First-principles data

CuAu2AsTe4 (I-42m) / r²SCAN+rVV10 / magnetization M: 0.00 μB per atom